First-principles data

TiN(100) with B in subsurface interstitial sites, 1.4 B atoms/nm², most stable site up to 2.15 Å deep
functional: rev-vdW-DF2
height of B relative to the top atomic plane of the clean surface: -0.69 Å
nearest-neighbor B–N distance: 1.53 Å
nearest-neighbor B–Ti distance: 2.05 Å
net charge on boron (Bader partitioning): 1.62 e